Computed values

## Ni2GaSb (Pmn21), +2.4% biaxial strain in the (001) plane
GGA-PBEsol results
calculated band gap: 0.00 eV

## MgO3Zn2 (Cm)
GGA-PBEsol results
electron effective mass: 0.22 electron masses

## AlPS2Te2 (C2), biaxially strained by -1.5% in the (001) plane
PBE+D3(BJ) results
strain normal to the (001) plane: 1.589 %

## GeS2Sc2Te2, nanosheet, in-plane strain: +1%, biaxial
GGA-PBEsol results
calculated band gap: 0.00 eV

## Mo2NbReS8 (Imm2)
PBE+D3(BJ) results
formation energy: -1.01 eV per atom

## Al3In (I4/mmm)
DFT-LDA results
calculated band gap: 0.00 eV

## In4SSe2Te (P3m1)
DFT-LDA results
volume: 28.7 Å³ per atom

## AuO2Y (P6_3/mmc), biaxially strained by -1.5% in the (0001) plane
GGA-PBE results
remark: without LO-TO splitting
highest zone-center phonon: 659 cm⁻¹